α-quartz SiO2(0001) surface with 9.7 geminal OH groups per nm², etch step (*O)2SiF2 + PF5(g) → (*O)SiF3 + *OPF4 (PF5 breaking the Si-O back bond), 1.44 nm² cell | RPBE//r2SCAN+rVV10 (remark: not checked against measurements) | adsorption energy ΔE_ads of the unreacted species (more negative = more strongly bound) 0.09 eV | E_rxn (product minus isolated reactants) 3.73 eV | reaction energy from separated reactants to product at the most favorable site found 3.71 eV